DFT results

Co1 Cu7 (P2$_1$/m) | MACE-MPA-0 (machine-learned potential) | E$_f$: 0.07 eV/atom
Co3Cu4 (R3) | PBEsol | E$_f$: 0.14 eV/atom
Bi2 Se2 Te1 (R3m), atomically thin sheet, 1 layer | r2SCAN+D3(BJ) | E$_f$: -0.33 eV/atom
Ag1 Mg1 Pd1 Zr1 (F-43m) | PBEsol | E$_f$: -0.41 eV/atom
Ba2 Hg1 P2 (Cmc2$_1$) | TPSS (remark: doubtful: it includes the strain energy of another functional's geometry) | E$_f$: -0.90 eV/atom
Zr5Al (P-62m) | LAK (remark: doubtful: it includes the strain energy of another functional's geometry) | E$_f$: -0.12 eV/atom
Ni3 Pt2 Ru1 (Amm2) | PBEsol | E$_f$: 0.04 eV/atom
Au2 Ge4 Mg3 (C2/m) | PBEsol | E$_f$: -0.22 eV/atom